[transition-state theory on r²SCAN+rVV10 (no better than guessing on published processes)] bare Mo(110) as against amorphous SiO2 with 4.1 × 10¹⁴ OH/cm², initial uptake of MoCl5 after the inhibitor diethyl disulfide (100 Pa; a full layer wherever it stays), at 10 Pa precursor (remark: this method missed its lab check on sticking probabilities; first steps on ideal surfaces, not a film's selectivity; one patch of a glass that a learned potential made; the slab has a lower form; this approach missed its lab check on selectivity; uptake on Mo(110) is rough; uptake on SiO2 may be too low): log10 of the uptake rate on Mo(110) over that on SiO2 (250 °C) = 1.0, log10 of the uptake rate on Mo(110) over that on SiO2 (400 °C) = 1.8, log10 of the uptake rate on Mo(110) over that on SiO2 (550 °C) = 2.2